Calculated properties

CaYAsS (R3m, rhombohedral) by AM05 -> computed band gap 0.32 eV